Computed values

CaSm2O4 (Pbam) by r2SCANh => density 6.60 g/cm³, energy above competing phases 84 meV/atom
Ca3ScAlSb4 (Cmc21) by r2SCAN meta-GGA => density 4.35 g/cm³, energy above competing phases 59 meV/atom, cohesive energy 3.66 eV/atom
Pr6CoBr10 (P-1) by r2SCAN+rVV10 => density 4.92 g/cm³, energy above competing phases 0 meV/atom
Y2Sb3 (P4/nmm), spin polarization neglected by r2SCAN+rVV10 => density 6.37 g/cm³, cohesive energy 4.42 eV/atom, states at Fermi level 0.559 per eV per atom
Au2Si3Bi (P1) by r2SCAN meta-GGA => density 8.68 g/cm³, energy above competing phases 59 meV/atom, cohesive energy 3.80 eV/atom, states at Fermi level 0.18 per eV per atom
Y2Mn2Te5 (C2/m) by r2SCAN+rVV10 => density 5.66 g/cm³, energy above competing phases 55 meV/atom, cohesive energy 4.26 eV/atom
Lu2MoFe3 (R-3m) by GGA-PBEsol => density 11.10 g/cm³, energy above competing phases 27 meV/atom, states at Fermi level 0.84 per eV per atom
LaGeO2(PO4) (P2_1/c) by r2SCAN+rVV10 => density 5.06 g/cm³, energy above competing phases 76 meV/atom, cohesive energy 6.01 eV/atom
Sc5Ge2 (Ibam) by r2SCAN meta-GGA => density 4.09 g/cm³, energy above competing phases 52 meV/atom, cohesive energy 4.63 eV/atom, states at Fermi level 0.68 per eV per atom
ZrTa2N2 (R-3m) by GGA-PBEsol => density 12.67 g/cm³, energy above competing phases 77 meV/atom, states at Fermi level 0.41 per eV per atom
MgSc2Te4 (R-3m) by r2SCAN+rVV10 => density 5.12 g/cm³, cohesive energy 4.16 eV/atom
Ca5Au2O8 (P-1), spin polarization neglected by r2SCAN meta-GGA => density 5.52 g/cm³, cohesive energy 4.85 eV/atom
Cu2VO5 (P-3m1) by r2SCAN meta-GGA => density 5.06 g/cm³, energy above competing phases 320 meV/atom, cohesive energy 4.51 eV/atom, states at Fermi level 0.39 per eV per atom
In2W2O5 (C2/m) by r2SCAN meta-GGA => density 8.46 g/cm³, energy above competing phases 95 meV/atom, cohesive energy 5.54 eV/atom, states at Fermi level 0.16 per eV per atom
Na4WSe4S (Pna21) by r2SCAN meta-GGA => density 3.78 g/cm³, energy above competing phases 40 meV/atom, cohesive energy 3.50 eV/atom
Al2W3O12 (Pbcn) by r2SCAN+U => density 5.05 g/cm³, energy above competing phases 20 meV/atom [expt.: density 5080 kg/m³, or 5.08 g/cm³]